compound	theory	Ti-Cl bond length within the adsorbate [Å]
TiCpCl adsorbed on N/Ti-terminated TiN(100)	rev-vdW-DF2	2.33